Calculated properties

r2SCAN+rVV10 run on UAgRbS₃(010) slab (Cmcm, #63), Rb-terminated, with 2 S beneath finished: outer atoms move out from slab middle (Rb) = -0.33 Å